{"formula": "Nb8V2Mo", "sg": "C2/m", "xc": "HSEsol", "density of states within about 0.4 eV of the Fermi level [states/eV per atom]": 1.034}
{"formula": "Sr2MgRh4Ge3", "sg": "P-4m2", "case": "neutral Ge-on-Rh antisite (site 2 of 3), 30-atom cell, from the pure elements", "xc": "optB86b-vdW", "remark": "doubtful: it includes the strain energy of another functional's geometry", "formation energy [eV]": 1.69}